First-principles data

[PBEsol on r2SCAN+rVV10 geometries] (La, Na) co-doped BaZrO3 perovskite (1 La and 1 Na on Ba sites per 8 f.u.), most stable configuration found, fully relaxed, P-4m2 symmetry, pseudocubic a ≤ b ≤ c (remark: not checked against measurements): average BEC of O along a = -2.92 e, average Z*bb(O) = -2.92 e, average dynamical effective charge of oxygen in the c direction = -2.88 e
[PBEsol on r2SCAN+rVV10 geometries] a (001) superlattice of anatase TiO2 and ZrO2, 5 and 1 cation planes in turn, stress-free, space group C2, the ideal anatase cell's axes a ≤ b (remark: not checked against measurements): average BEC of O along a = -3.17 e, average Z*bb(O) = -3.17 e, average dynamical effective charge of oxygen in the c direction = -2.77 e
[PBEsol on r2SCAN+rVV10 geometries] SrTiO3-based perovskite alloy with 2 Bi on the Sr sublattice and 2 Sc on the Ti sublattice per 8 formula units, monoclinic Cc, single special quasirandom structure at zero stress, pseudocubic axes a ≤ b ≤ c (remark: not checked against measurements): average BEC of O along a = -2.96 e, average Z*bb(O) = -2.90 e, average dynamical effective charge of oxygen in the c direction = -2.90 e
[PBEsol on r2SCAN+rVV10 geometries] a (111) superlattice of rock-salt MgO and BeO, 1 and 1 cation planes in turn, stress-free, space group R3, pseudocubic axes a ≤ b ≤ c (remark: not checked against measurements; the rock-salt cell is probably only metastable; the structure is a saddle, not a minimum): average BEC of O along a = -2.03 e, average Z*bb(O) = -2.03 e, average dynamical effective charge of oxygen in the c direction = -2.03 e